First-principles data

[DD-PBE0] Cl at an interstitial site in amorphous In-Ga-Zn oxide (In:Ga:Zn = 2:3:1 at. ratio), at a site where it rests at charge -1 as a chloride ion, with Cl bonded to Zn at 2.30 Å, Zn at 2.41 Å, Ga at 2.58 Å, Fermi level at the conduction band minimum, against ½Cl2 (remark: a learned potential made the glass; not checked against measurements; one site in one model): formation energy at charge -1 = -0.19 eV
[optB88-vdW//rev-vdW-DF2] reaction Ti(N(CH3)2)3(NH3)(Cp)* → Ti(HN(CH3)2)(N(CH3)2)2(NH2)(Cp)* on N/Ti-terminated TiN(100) (remark: this method puts whole depositions too far uphill): ΔE of reaction with adsorbates at infinite separation = 0.20 eV
[r2SCAN-D4//ωB97X-D3(BJ)] product complex of the gas-phase silylation Ir(EtCp)(cod) + SiH4 → Ir(SiH3)(cod) + EtCpH, singlet; EtCpH: 1-ethylcyclopentadiene, cod: 1,5-cyclooctadiene (remark: not checked against measurements): H_rel (298 K, separated reactants as zero) = -9.3 kJ/mol
[r2SCAN ΔSCF on r2SCAN+rVV10 geometries] hydroxylated hexagonal La2O3(0001) (10.0 OH/nm²), Hf atom (in C6H18HfN3; bonded to 3 N, and to 3 O of the surface) of the adsorbed product of the step O-H* + Hf(NMe2)4 → O-Hf(NMe2)3* + HNMe2, surface coverage 0.83 nm⁻² (remark: not checked against measurements; one of several forms of this termination; the surface is metastable, as it has a lower form; the product may have lower forms; a little less sure, as it converged slowly; less sure for a transition metal in a compound): Hf 4f7/2 binding energy shift relative to Hf bonded to 4 N in gas-phase Hf(NMe2)4 = -1.52 eV, final-state (screening) part of the Hf 4f7/2 shift (relative to Hf bonded to 4 N in gaseous Hf(NMe2)4) = -0.85 eV
[r2SCAN+rVV10] vacuum-separated HfO2 (-111) slab containing 2 cation layers and constructed from the monoclinic structure (space group P21/c), relaxed in-plane lattice parameters, as-cut surface areas, clean surfaces (remark: not checked against measurements): mean bond length of surface oxygen with 2 cation neighbours = 1.96 Å, average Bader charge of 2-fold coordinated surface O = -1.21 e, mean bond length of surface oxygen with 3 cation neighbours = 2.11 Å, average Bader charge of 3-fold coordinated surface O = -1.33 e, mean bond length of surface oxygen with 4 cation neighbours = 2.16 Å, average Bader charge of 4-fold coordinated surface O = -1.34 e
[rev-vdW-DF2] Mo(cyclo[CCHCHCHCH])Cp adsorbed on Si-terminated hexagonal MoSi2(10-11): net adsorbate charge (Bader partitioning of the electron density) = -0.64 e, ΔΦ_ads at an area of 1.78 nm² per adsorbate = -0.76 eV, ω_max of the adsorbate (harmonic) = 3156 cm-1
[optB88-vdW//r2SCAN+rVV10] a-SiO2 with an OH site density of 4.1 sites/nm², reaction [CH3O3S]* + HfCl4 → Cl* + [CH3O3S]HfCl3 at a full inhibitor layer of methanesulfonic acid (bound by MeSO3H + OH* → CH3SO3* + H2O; 3.4 per nm²), less one molecule per cell,, slab cell with a surface area of 1.45 nm² (remark: not checked against measurements; one patch of a glass that a learned potential made; the separated products may be too high; the slab has a lower form): energy of the separated products relative to the separated reactants = 0.37 eV
[HSE06 on r2SCAN geometries] a-InZnO (In:Zn = 5:1), O atom (bonded to 4 In; 2.62 Å from the defect) at interstitial H (charge +1; as a hydroxyl; nearest metals In at 2.4 Å, In at 2.5 Å, In at 2.6 Å, In at 2.8 Å and In at 3.3 Å) (remark: such values missed their lab check; a learned potential made the glass): C_Q(¹⁷O) = 1.80 MHz
[DFT (r2SCAN)] Mg and Zr co-doped wurtzite AlN (8.33% and 8.33% of cation sites, respectively), zero stress, one Al40Mg4Zr4N48 special quasirandom structure (SQS), single-domain (remark: not checked against measurements): second-order elastic constant C11 = 352 GPa, second-order elastic constant C12 = 139 GPa, second-order elastic constant C13 = 113 GPa, second-order elastic constant C33 = 304 GPa, second-order elastic constant C44 = 108 GPa
[B2GP-PLYP-D3(BJ)//ωB97X-D3(BJ)] gaseous BMe(PH3), name: methyl(phosphine)boron (remark: not checked against measurements; a ground state's spin is unsure; a structure keeps a stray imaginary mode): adiabatic ionization potential with rearrangement of the cation = 5.64 eV
[r2SCAN+rVV10] w-GaN:Y with Y at 33.3% of cation sites, zero stress, one Ga32Y16N48 special quasirandom structure (SQS), single-domain (remark: this method missed its lab check): piezoelectric coefficient d33 = 16.9 pm/V, piezoelectric coefficient d31 = -7.5 pm/V, piezoelectric coefficient d15 = -6.2 pm/V, substrate-clamped piezoelectric response d33,f along c = 8.72 pm/V
[transition-state theory on r2SCAN+rVV10] clean (001) surface of C54-TiSi2, reaction SiMe2(NMe2)2 → SiMe2(NMe2)* + NMe2* (with further changes of bonds; SiMe2(NMe2)2 = bis(dimethylamino)dimethylsilane), cell footprint 1.57 nm², gas pressure set to 10 Pa (remark: this method missed its lab check on sticking probabilities; a lower path may exist; other bonds change too; the slab has a lower form): Arrhenius activation energy of the surface reaction starting from the adsorbed state at 250 °C = 0.47 eV, log10 of the prefactor of the reaction from the adsorbed state in s⁻¹ at 250 °C = 11.2, log10(k/s⁻¹) from the adsorbed state at 250 °C = 6.6, log10 of the reverse rate constant in s⁻¹ at 250 °C = 1.0, log10 of the gross forward rate per site in s⁻¹ at 250 °C, not corrected for the reverse reaction = 2.7
[ωB97M-V//ωB97X-D3(BJ)] bond cleavage in gaseous CClBrI⁻ yielding CClBr⁻ and a neutral I atom (remark: not checked against measurements): ΔE_diss(0 K) = 2.09 eV
[RPBE//r2SCAN+rVV10] β-Si3N4(0001) surface with 6.0 NH2 groups and 6.0 NH groups per nm², etch step (*N)2SiF2 + MeOH(g) → (*N)SiF2(OCH3) + *NH (MeOH breaking the Si-N back bond; once the site has reacted with 1 HF; the site also has a dative bond to *NH2), 1.50 nm² slab model (remark: r2SCAN+rVV10 missed its lab check on barriers): reaction barrier measured from the adsorbed initial state = 2.40 eV, ΔE‡ measured from the separated reactants = 2.21 eV
[r2SCAN on r2SCAN+rVV10 geometries] a-SiOCN (11 at.% H, Si40O40N18C10H14 supercell), one Ar atom, most stable location in one simulation box, center-to-nearest-atom distance in undisturbed glass: 2.87 Å, shortest contact: Ar···H 2.86 Å (remark: not checked against measurements; the glass is a bond-switching model): energy of solution from the gas phase (negative if energetically favourable) = -0.05 eV
[rev-vdW-DF2//r2SCAN+rVV10] model native oxide of Cu: Cu2O(100), bridging OH coverage 5.6 per nm², inhibitor layer of butylphosphonic acid (bound by BuPO3H2 + OH* → PC4H10O3* + H2O), slab cell with a surface area of 1.43 nm² (remark: r2SCAN+rVV10 missed its lab check on layers' densities and losses): differential reaction energy per molecule between coverages of 0 and 0.7 nm⁻² = -0.78 eV, differential reaction energy per molecule between coverages of 0.7 and 1.4 nm⁻² = -1.36 eV, differential reaction energy per molecule between coverages of 1.4 and 2.1 nm⁻² = -0.97 eV, differential reaction energy per molecule between coverages of 2.1 and 2.8 nm⁻² = -1.30 eV, differential reaction energy per molecule between coverages of 2.8 and 3.5 nm⁻² = -1.23 eV, differential reaction energy per molecule between coverages of 3.5 and 4.2 nm⁻² = -1.22 eV
[ωB97M-V//ωB97X-D3(BJ)] production of NSi2H6⁻ plus TaCl4 by dissociative attachment of a free electron to vapor-phase TaCl4(NSi2H6) (remark: not checked against measurements): Eth (thermochemical, 0 K) = 0.85 eV
[LAK on r2SCAN geometries] amorphous In-Ga-Zn oxide (In:Ga:Zn = 5:1:6), In atom (neighbours O at 2.07, 2.09, 2.11, 2.17 and 2.17 Å; nearest metal Zn at 3.08 Å; 2.55 Å from the defect) at interstitial H (charge 0; as H on metal; nearest metals Zn at 1.7 Å, Zn at 2.0 Å, Zn at 2.5 Å, In at 2.6 Å and Zn at 3.0 Å) (remark: a learned potential made the glass; the structure isn't a minimum in HSE06; the isotropic part lacks core polarization; this form is never the stable one in HSE06): isotropic hyperfine constant A_iso of ¹¹⁵In = -50.0 MHz, ¹¹⁵In A-tensor principal value (smallest by absolute value) = -48.7 MHz, ¹¹⁵In hyperfine coupling tensor principal component (intermediate in magnitude) = -48.9 MHz, strongest principal hyperfine coupling to the indium-115 nucleus = -52.4 MHz
[harmonic transition-state theory on r2SCAN+rVV10//rev-vdW-DF2] Al(CH3)3I* → Al(CH3)3* + I* on Cu(111) (remark: the same calculation in rev-vdW-DF2 missed its lab check on barriers; only an estimate, as no saddle converged): log10 of the reverse rate constant in s⁻¹ at 300 °C, per site at unit coverages = 8.0
[HSE06-D3(BJ)//r2SCAN+rVV10 with a ωB97M-V cluster correction] Si0.5Ge0.5(100)-(2×1), with one F on each dimer atom, etch step (*Si)2(*SiF)GeF + H(g) → (*Si)2GeHF + *SiF• (H• breaking the Ge-Si dimer bond, from the Ge side), at a site where one Ge atom starts bonded to F at 1.74, Si at 2.40, Si at 2.41, Si at 2.46 Å, 1.22 nm² cell (remark: not checked against measurements; one random arrangement of the alloy): energy of reaction, separated reactants to product = -1.35 eV
[DFT (r2SCAN)] Mg2Cu3Si in P63/mmc, #194 (remark: not checked against measurements): Si-p fraction of the projected DOS at the Fermi energy = 32 %
[DFT-PBEsol] polar orthorhombic HfO2 with Ce substituting for 6.25% of the cations, 0% biaxial strain relative to the polar phase's (001) plane, lowest-energy orientation for this phase, one Hf30Ce2O64 SQS cell (remark: not checked against measurements): energy above the polar Pca2_1 film = 0.0 meV per formula unit
[DFT (r2SCAN)] hydrogen–vacancy complex (one H in V_O) in amorphous InGaZnO4 quenched at a rate of 270 K ps⁻¹, average over sites, Fermi energy at the conduction band bottom, with respect to ½O2 and ½H2 (remark: a learned potential made the glass; not checked against measurements): formation energy at charge +1 = 3.07 eV
[ωB97M-V//ωB97X-D3(BJ)] gas-phase protolysis Ru(C2H5)Cp(CO)2 + HCOOH → Ru(HCOO)Cp(CO)2 + C2H6: transmission coefficient κ (Eckart tunneling, highest TS, 100 °C) = 1.8, transmission coefficient κ (Eckart tunneling, highest TS, 200 °C) = 1.4, transmission coefficient κ (Eckart tunneling, highest TS, 300 °C) = 1.3, transmission coefficient κ (Eckart tunneling, highest TS, 400 °C) = 1.2
[HSE06-D3(BJ)//r2SCAN+rVV10] InP(110) (clean surface), reaction AsH2C(CH3)3(g) → AsHC(CH3)3* + H* (dissociative adsorption; AsHC(CH3)3 goes to the In atom and H to the P atom) at two bonded surface atoms (bare In and bare P), lateral cell size 1.47 nm² (remark: its k-points omit Γ, so the gap may be too wide): theoretical thin-slab band gap including surface states before the reaction = 2.37 eV, vacuum-referenced highest occupied level of the unreacted slab = -5.83 eV, vacuum-aligned lowest empty level of the slab before the surface reaction = -3.46 eV, theoretical band gap Eg of the thin slab with surface states at the transition-state geometry = 2.39 eV, theoretical thin-slab Eg including surface states in the adsorbed-product state = 2.39 eV
[binary-encounter-Bethe (BEB) theory on Hartree-Fock orbitals with an ωB97M-V threshold] gaseous HfCl2(OiPr), name: dichloro(isopropoxo)hafnium (remark: not checked against measurements; Hartree-Fock's electronic state may differ from DFT's): Maxwellian electron-impact ionization rate coefficient at Te = 2 eV = 6.1e-16 m³/s, Maxwellian electron-impact ionization rate coefficient at Te = 3 eV = 4e-15 m³/s, Maxwellian electron-impact ionization rate coefficient at Te = 5 eV = 2.5e-14 m³/s, Maxwellian electron-impact ionization rate coefficient at Te = 10 eV = 1.3e-13 m³/s
[ωB97M-V//ωB97X-D3(BJ)] the gas-phase dissociation Ti(OMe)2⁻ → Ti(OMe)⁻ + OCH3 (remark: not checked against measurements): ΔE_diss(0 K) = 4.69 eV
[HSE06 on r2SCAN geometries] amorphous In-Zn oxide (In:Zn = 1:5), O vacancy holding one H (charge 0; as H on metal; the missing O was bonded to 2 In and 1 Zn; nearest metals In at 2.3 Å, Zn at 2.5 Å, Zn at 2.6 Å, In at 2.7 Å and In at 2.8 Å) (remark: not checked against measurements; a learned potential made the glass; the structure isn't a minimum in HSE06; this form is never the stable one in HSE06): square root of the second central moment of the full EPR spectrum due to In, Ga and H hyperfine interactions = 266.6 mT, overall ESR hyperfine broadening from In, Ga and H nuclei (standard deviation σ, single dominant nucleus excluded) = 9.4 mT, spin-density participation ratio normalised to a cell of about 150 atoms = 0.048
[r2SCAN with HSE06 band edges] wurtzite ZnO in P63mc, interstitial Si, in the growth that favours it most, with chemical potentials relative to the elements of -2.73 eV for Si (remark: a lower state may be missing; an unsure finite-size correction; not checked against measurements): formation energy at the VBM for charge state +4 = -4.00 eV, formation energy (EF = Eg/2) = 1.08 eV
[r2SCAN+rVV10//rev-vdW-DF2] Mo(NH)I(ad) → MoNI(ad) + H(ad) on β-Mo2N(001) (Mo/N-terminated) (remark: this method puts whole depositions too far uphill; the program warned about an electronic state): ΔE of reaction with adsorbates at infinite separation = -0.06 eV
[ωB97X-D3(BJ)] gaseous SiH2Me, name: dihydrido(methyl)silicon: center–ligand internuclear distance R(Si–H) = 1.489 Å, internuclear separation R(Si–C) = 1.878 Å, C-Si-H bond angle = 111 degrees, H–Si–H valence angle = 109 degrees
[DFT (r2SCAN)] amorphous In-Ga-Zn oxide (In:Ga:Zn = 2:1:2), Zn atom (neighbours O at 1.94, 1.99 and 2.05 Å; H at 1.59 Å; nearest metal Zn at 3.02 Å; 1.59 Å from the defect) at interstitial H (charge -1; as H on metal; nearest metals Zn at 1.6 Å, Zn at 1.7 Å, Ga at 2.8 Å, Zn at 3.3 Å and Ga at 3.3 Å) (remark: not checked against measurements; a learned potential made the glass; usually not the lowest form at this charge; without the cell's charged background, about 0.2 eV higher per unit of positive charge; with the core hole its sign may differ): Zn 1s binding energy shift without final-state effects, relative to the Zn average in the defect-free film = 0.47 eV, initial-state Zn 1s core-level shift (CLS) from the same atom's binding energy in the pristine structure = 0.43 eV